* Ru (Fm-3m), (111) surface, 10.9 Å film: GGA-PBEsol average nearest-neighbor distance ⟨dNN⟩ 2.600 angstrom, vertical distance between the film's topmost and bottommost nuclei 8.553 angstrom, shortest interatomic distance 2.583 angstrom
* monoclinic titanium tetrabromide (C2/c): r²SCAN CBM effective mass 4.27 m0